Simulation summary

Crystal & Space group & System & Method & Result \\
\hline
NpSeO$_{5}$ & P2$_{1}$/m & 2D sheet, 1-layer slab & HSE06+D3(BJ) & maximum local spin moment 0.806 μB \\
Cr3Si-type Mo$_{3}$Al & - & Pd substituting for Al ($\mathrm{Pd_{Al}}$), on 1 of 8 sublattice sites & PBEsol & energy of substitution 1.40 eV \\